(101)-oriented alpha-cristobalite SiO₂ with 4.9 Q3 Si-OH surface sites per nm², band of the bend of OH bonded to Si (mixed with the Si-O stretch of OH bonded to Si; one mode per cell) at the reacting site before the step O-SiH3* + H2O → O-SiH2(OH)* + H2 (earlier: SiH3(NiPr2) binds at O-H and loses NiPr2 as HNiPr2), 1.6 nm² cell by rev-vdW-DF2 (remark: not checked against measurements) → infrared intensity per cell for polarization perpendicular to the surface 59 km/mol
silicon (001) (clean, 2x1 reconstruction), band of the rock of SiH3 bonded to Ge (2 modes per cell) at the reacting site after the step SiH4(g) → SiH3* + H* (at neighbouring atoms of two dimers in one row (bare Ge and bare Ge)), 2.4 nm² cell by PBEsol (remark: not checked against measurements; the product may have lower forms) → infrared intensity per cell for polarization perpendicular to the surface 0.3 km/mol